## Na4SnS4(001) slab in P-42_1c, 14.0 Å film
DFT-PBE results
electron affinity χ: 3.85 eV